First-principles data

| Crystal | Symmetry | Case | Functional | Remark | Result |
|---|---|---|---|---|---|
| alpha-Al2O3 | R-3c | W on the Al site | DD-RSH-CAM | this charge state isn't settled | nearest-neighbour W–O distance, charge state -4 2.09 Å; distance of the W atom from the lattice site, charge -4 0.35 Å; nearest-neighbour W–O distance, charge state -5 2.13 Å; distance of the W atom from the lattice site, charge -5 0.46 Å |
| ZnInGaO4 | R3m | W on In's site | DD-RSH-CAM | - | nearest-neighbour W–O distance, charge state +3 1.87 Å; distance of the W atom from the lattice site, charge +3 0.10 Å; nearest-neighbour W–O distance, charge state +2 1.94 Å; distance of the W atom from the lattice site, charge +2 0.05 Å; nearest-neighbour W–O distance, charge state +1 2.03 Å; distance of the W atom from the lattice site, charge +1 0.01 Å |
| polar orthorhombic ZrO2 | - | W on the Zr site | DD-RSH-CAM | - | nearest-neighbour W–O distance, charge state -1 2.08 Å; distance of the W atom from the lattice site, charge -1 0.30 Å; nearest-neighbour W–O distance, charge state -3 2.03 Å; distance of the W atom from the lattice site, charge -3 0.71 Å; nearest-neighbour W–O distance, charge state -4 2.01 Å; distance of the W atom from the lattice site, charge -4 0.88 Å |
| Pb2ZrTiO6 | R3m | W on the Pb site, on the 3a site with 9 O neighbours at a mean 2.77 Å | r2SCAN | - | nearest-neighbour W–O distance, charge state +4 1.71 Å; distance of the W atom from the lattice site, charge +4 1.03 Å; nearest-neighbour W–O distance, charge state +3 1.77 Å; distance of the W atom from the lattice site, charge +3 0.99 Å; nearest-neighbour W–O distance, charge state +2 1.99 Å; distance of the W atom from the lattice site, charge +2 0.82 Å |